- orthorhombic intermetallic HfNb$_{2}$ (Cmmm), on the lattice of TaNb2: DFT-r2SCAN near-Fermi-level density of states (DOS, window half-width ≈ 0.2 eV) 1.292 states/eV per atom
- orthorhombic copper zinc arsenide (CuZnAs) (Cmcm): DFT (LDA) near-Fermi-level density of states (DOS, window half-width ≈ 0.2 eV) 0.322 states/eV per atom
- hexagonal intermetallic SrMgAl$_{4}$ (P6/mmm), -2% uniaxial strain along [11-20]: SCAN V/N 22.1 Å³ per atom
- rhombohedral KNaSe$_{6}$At$_{2}$ (R3): PET-MAD-S 1.6 (machine-learned potential) bulk elastic modulus 8 GPa
- tetragonal In$_{5}$NP$_{4}$ (I$\bar{4}$): RS-DDH theoretical E$_{g}$ 0.73 eV
- HfPd (P4/nmm): DFT-PBEsol minimum optical phonon frequency ω$_{min}$ at the Γ point (imaginary modes negative) 106.8 cm⁻¹
- triclinic silver manganese indium sulfide (AgMnInS$_{3}$) (P1): Hartree-Fock maximum spin magnetic moment on a single atom 4.774 μ_B
- EuAs2O4I (#123): PBEsol+U+SOC magnetic moment 0.75 μ_B/atom